Simulation summary

* amorphous InGaZnO4 of low density (4.75 g/cm³), O atom (bonded to 2 In and 1 Zn; 3.52 Å from the defect) at an O vacancy holding one H (charge -1; as H on metal; the missing O was bonded to 1 In, 1 Ga and 1 Zn; nearest metals In at 1.7 Å, Zn at 1.8 Å, Ga at 2.3 Å, In at 3.7 Å and In at 4.2 Å): r2SCAN (remark: not checked against measurements; a learned potential made the glass; metals trap two of the electrons, and in HSE06 such forms are almost never as stable as charge +1; without the cell's charged background, about 0.2 eV higher per unit of positive charge; with the core hole its sign may differ) O 1s XPS binding energy shift (initial-state approximation) referenced to the mean of all O sites in the defect-free film -0.52 eV, change in the atom's initial-state O 1s binding energy on introducing the defect 0.14 eV